First-principles data

Within DFT-PBEsol, GaCo₂Lu₂ (011) [Immm] (spin-restricted) is found to have a work function of 4.05 eV.
Within DFT-r2SCAN, the (100) surface of Cr2P [P21/m] is found to have a work function of 4.63 eV.
Within DFT-r2SCAN, MnZrGe (210) [Pnma] is found to have a work function of 4.31 eV.
Within r2SCAN+rVV10, CdNa₂ (0001) [P6₃/mmc] is found to have a work function of 3.15 eV.
Pt₅PaSi (111) [P4/mmm] was studied in DFT-r2SCAN, where its work function equals 4.40 eV.
Within DFT-r2SCAN, CoFeAs (110) [F4̄3m] is found to have a work function of 4.46 eV.
Within DFT-PBEsol, Ir₄LaCsGe₂Si₂ (001) [P4/mmm] is found to have a work function of 1.13 eV.
Within DFT-r2SCAN, Hf₂CSb₂ (0001) [P3̄m1] is found to have a work function of 4.65 eV.
Within DFT-r2SCAN, the (113) surface of Fe3Pd8 [C2/m] is found to have a work function of 4.82 eV.
Sr₄ON₂ (201̄) [P2/m] was studied in DFT-r2SCAN, where its work function equals 2.05 eV.
Within DFT-PBEsol, GaCa₃O (110) [Pm3̄m] is found to have a work function of 2.44 eV.
Ni₂CoTa (001) [Cmcm] was studied in DFT-r2SCAN, where its work function equals 5.00 eV.
HfMgAs₂ (101̄7) [R3̄m] was studied in DFT-PBEsol, where its work function equals 4.21 eV.
The (110) surface of CaMgNi4 [F-43m] was studied in DFT-r2SCAN, where its work function equals 3.55 eV.
The (01-11) surface of NiPdSb2 [P-3m1] (no spin) was studied in r2SCAN+rVV10, where its work function equals 4.71 eV.
Within DFT-r2SCAN, MnP-type WP (101) is found to have a work function of 4.72 eV.